DFT results

We ran hybrid DFT (HSE06) on C on O's site next to Ca on Hf's site in monoclinic HfO2 (space group P21/c) (charge 0, spin 1, on the O site with 3 Hf at a mean 2.08 Å, about C1 symmetry, nucleus: Hf with 6 O at 2.02 to 2.28 Å and 1 C at 2.51 Å, 2.51 Å from the atom with the most spin) and found that its net spin on the atom (in its Voronoi cell) is 0.080 electrons, its net s spin on the atom (in its PAW sphere) is 0.002 electrons, its net p spin on the atom (in its PAW sphere) is 0.005 electrons and its net d spin on the atom (in its PAW sphere) is 0.051 electrons.
We ran hybrid DFT (HSE06) on Sc on Si's site next to vanadium (V, which isn't a vacancy) on Si's site in 4H-SiC (space group P63mc) (4H polytype, charge -1, spin 1/2, on the quasi-cubic site of Si and the quasi-cubic site of Si, about C1 symmetry, nucleus: Si with 4 C at 1.83 to 1.91 Å, 3.09 Å from the atom with the most spin) and found that its net spin on the atom (in its Voronoi cell) is 0.006 electrons, its net s spin on the atom (in its PAW sphere) is 0.004 electrons, its net p spin on the atom (in its PAW sphere) is 0.005 electrons and its net d spin on the atom (in its PAW sphere) is -0.001 electrons.
When Cd on the Si site in alpha-quartz silica (space group P3221) (charge -1, spin 1/2, about C1 symmetry, nucleus: Si with 4 O at 1.60 to 1.66 Å, 1.66 Å from the atom with the most spin) is calculated with DD-PBE0 on HSE06 geometries, the net spin on the atom (in its Voronoi cell) is -0.003 electrons.
When a complex of Ge on the La site and a H interstitial in hexagonal lanthanum oxide (space group P-3m1) (charge +1, spin 1/2, about Cs symmetry, nucleus: La with 7 O at 2.34 to 2.66 Å, 3.45 Å from the atom with the most spin) is calculated with hybrid DFT (HSE06) (remark: this charge is never the stable one), the net spin on the atom (in its Voronoi cell) is 0.004 electrons, the net d spin on the atom (in its PAW sphere) is 0.002 electrons and the net f spin on the atom (in its PAW sphere) is 0.001 electrons.
We ran DD-PBE0 on HSE06 geometries on a substitutional Mn atom in germanium (Ge) (at the measured lattice, charge -1, spin 2, about Cs symmetry, nucleus: Ge with 4 Ge at 2.43 to 2.46 Å, 4.02 Å from the atom with the most spin, mean of 2 alike) and found that its net spin on the atom (in its Voronoi cell) is 0.014 electrons.
We ran PBEsol on HSE06 geometries on vanadium on the Si site in zincblende Si0.5Ge0.5 (an ordered alloy, charge -1, spin 1, about Td symmetry, nucleus: Ge with 3 Si at 2.38 to 2.39 Å and 1 V at 2.47 Å, 2.47 Å from the atom with the most spin, mean of 4 alike) and found that its net spin on the atom (in its Voronoi cell) is -0.013 electrons.
When a complex of W on the Hf site and an O monovacancy in ordered Hf0.5Zr0.5O2 (space group Pc) (polar orthorhombic phase, Hf and Zr in alternate (001) planes, charge +3, spin 1/2, on the O site with 2 Hf and 2 Zr at a mean 2.19 Å, about C1 symmetry, nucleus: W with 6 O at 1.81 to 2.13 Å, part of the defect and with the most spin) is calculated with DD-PBE0 on HSE06 geometries, the net spin on the atom (in its Voronoi cell) is 0.723 electrons.
When Au on Si's site next to Sn on Si's site in diamond cubic Si (space group Fd-3m) (charge +1, spin 1, about C3v symmetry, nucleus: Sn with 3 Si at 2.54 Å and 1 Au at 2.70 Å, part of the defect, 2.7 Å from the atom with the most spin) is calculated with PBEsol on HSE06 geometries (remark: the ground state is unsure), the net spin on the atom (in its Voronoi cell) is 0.024 electrons.
When Mo on the Sn site in rutile tin dioxide (space group P42/mnm) (charge 0, spin 1, about C2h symmetry, nucleus: Sn with 6 O at 2.06 to 2.07 Å, 3.72 Å from the atom with the most spin, mean of 2 alike) is calculated with PBEsol on HSE06 geometries (remark: not a gapped ground state in this method), the net spin on the atom (in its Voronoi cell) is 0.008 electrons.
When Bi on the Zn site in zinc oxide (ZnO) (charge +2, spin 1/2, about C3v symmetry, nucleus: Bi with 4 O at 2.10 to 2.11 Å, part of the defect, 2.1 Å from the atom with the most spin) is calculated with r2SCAN on HSE06 geometries, the net spin on the atom (in its Voronoi cell) is 0.134 electrons.
We ran PBEsol on HSE06 geometries on Ti on Hf's site next to a vacancy of O in HfSiO4 (space group I41/amd) (charge -2, spin 1, about Cs symmetry, nucleus: Si with 4 O at 1.58 to 1.65 Å, 3.16 Å from the atom with the most spin) and found that its net spin on the atom (in its Voronoi cell) is 0.005 electrons.
We ran r2SCAN on HSE06 geometries on Au on Ga's site in zinc-blende GaAs (space group F-43m) (charge +1, spin 3/2, about C3v symmetry, nucleus: Ga with 4 As at 2.45 to 2.47 Å, 4.04 Å from the atom with the most spin, mean of 3 alike) (remark: the ground state is unsure) and found that its net spin on the atom (in its Voronoi cell) is 0.018 electrons.
We ran r2SCAN on HSE06 geometries on a complex of a substitutional B atom and a substitutional Sn atom in carbon (C) (space group Fd-3m) (charge 0, spin 1/2, about C3v symmetry, nucleus: C with 3 C at 1.50 to 1.51 Å and 1 Sn at 1.89 Å, 3.16 Å from the atom with the most spin, mean of 3 alike) and found that its net spin on the atom (in its Voronoi cell) is 0.029 electrons.
We ran hybrid DFT (HSE06) on Cl on the O site in cubic yttrium oxide (space group Ia-3) (charge -1, spin 1, about C1 symmetry, nucleus: Y with 5 O at 2.17 to 2.38 Å and 1 Cl at 2.64 Å, 3.96 Å from the atom with the most spin) and found that its net spin on the atom (in its Voronoi cell) is 0.247 electrons, its net s spin on the atom (in its PAW sphere) is 0.017 electrons, its net p spin on the atom (in its PAW sphere) is 0.033 electrons, its net d spin on the atom (in its PAW sphere) is 0.128 electrons and its net f spin on the atom (in its PAW sphere) is 0.003 electrons.
When F on O's site next to N on O's site in α-Al2O3 (space group R-3c) (charge -1, spin 1/2, about C1 symmetry, nucleus: F with 3 Al at 1.75 to 2.10 Å, part of the defect, 2.41 Å from the atom with the most spin) is calculated with PBEsol on HSE06 geometries (remark: this charge is never the stable one), the net spin on the atom (in its Voronoi cell) is 0.117 electrons.
When a complex of N on the P site and a P monovacancy in gallium phosphide (GaP) (charge 0, spin 1/2, about C1 symmetry, nucleus: P with 4 Ga at 2.35 to 2.38 Å, 6.16 Å from the atom with the most spin) is calculated with hybrid DFT (HSE06) (remark: this charge is never the stable one), the net spin on the atom (in its Voronoi cell) is 0.025 electrons, the net s spin on the atom (in its PAW sphere) is 0.003 electrons, the net p spin on the atom (in its PAW sphere) is 0.011 electrons and the net d spin on the atom (in its PAW sphere) is 0.001 electrons.
We ran r2SCAN on HSE06 geometries on a complex of Nb on the Zr site and a F interstitial in monoclinic zirconia (space group P21/c) (charge -2, spin 1, about C1 symmetry, nucleus: Nb with 7 O at 2.07 to 2.35 Å, part of the defect and with the most spin) and found that its net spin on the atom (in its Voronoi cell) is 1.385 electrons.
When a complex of Ti on the Al site and Zr on the Al site in aluminum nitride (AlN) (charge -1, spin 1/2, about Cs symmetry, nucleus: Zr with 5 N at 2.09 to 2.59 Å, part of the defect and with the most spin) is calculated with PBEsol on HSE06 geometries (remark: the ground state is unsure), the net spin on the atom (in its Voronoi cell) is 0.285 electrons.